Computed values

crystal & space group & method & result \\
\hline
Sc6Bi5Te & C2/m & r²SCAN+rVV10 & interband ε2 (3 eV) 15; interband ε2 (5 eV) 8.3 \\
Ca3Zn4Sn2 & C2/m & DFT (r2SCAN) & mean Bader charge (Ca) 1.37 e; mean Bader charge (Zn) -0.44 e; mean Bader charge (Sn) -1.17 e \\
BaRhSn & P213 & DFT (r2SCAN) & plasma frequency 2.98 eV; rms Fermi velocity 3.50 ×10⁵ m/s; resistivity times mean free path 21.2 ×10⁻¹⁶ Ω m² \\
La3RuBr3 & I4132 & r²SCAN+rVV10 & states at the Fermi level 0.60 per eV per atom \\
Hf2TiPd2Cu2As4 & Pm & DFT (r2SCAN) & states at the Fermi level per eV per atom of its element (Hf 5d) 0.74; states at the Fermi level per eV per atom of its element (Ti 3d) 1.10; states at the Fermi level per eV per atom of its element (Pd 4d) 0.21; states at the Fermi level per eV per atom of its element (Cu 3d) 0.090; states at the Fermi level per eV per atom of its element (As 4s) 0.015; states at the Fermi level per eV per atom of its element (As 4p) 0.14 \\
MnNbO4 & P2/c & r²SCAN+U shifted to the HSE06 gap & refractive index at long wavelengths 2.42; electronic permittivity 5.85; refractive index at 589 nm 2.72; birefringence at long wavelengths 0.245; birefringence at 589 nm 0.527; onset of direct absorption at 1 per μm 2.08 eV \\
Mg2MnSnO6 & R3 & r²SCAN+U & nearest neighbours (Mn–O) 1.90 Å; nearest neighbours (Mg–O) 2.01 Å; nearest neighbours (Sn–O) 2.02 Å \\
HgRh2Se4 & Fd-3m & r²SCAN + spin-orbit coupling & valence spin splitting 0.00 meV; valence spin splitting coefficient α 0.00 eV Å; conduction spin splitting 0.00 meV; conduction spin splitting coefficient α 0.00 eV Å \\
C20H11N3 & P-1 & r²SCAN+rVV10 & electrons per atom (filled shells, C 2p) 2.7; band centre from the valence band top (filled shells, C 2p) -5.37 eV; electrons per atom (filled shells, H 1s) 0.7; band centre from the valence band top (filled shells, H 1s) -6.49 eV; electrons per atom (filled shells, N 2p) 3.6; band centre from the valence band top (filled shells, N 2p) -4.80 eV \\
BaAg5In2 & Immm & DFT (r2SCAN) & permittivity at 633 nm (ε1) -19; permittivity at 633 nm (ε2) 13 \\
Y2Fe2In & Cmmm & DFT (r2SCAN) & elastic constant (C44) 37.8 GPa; elastic constant (C55) 54.1 GPa; elastic constant (C66) 57.3 GPa \\
Zr2Ga & P63/mmc & DFT (r2SCAN) & interband ε2 (0.5 eV) 26; interband ε2 (0.75 eV) 24; interband ε2 (1 eV) 24; interband ε2 (1.25 eV) 24; interband ε2 (1.5 eV) 19; interband ε2 (2 eV) 20 \\